r²SCAN predicts that AlGaFe (Pmmm) (species: O2) has an energy given off on taking up O2 of 10.69 eV per molecule and a mass that the first step takes up as O2 of 1.7 %.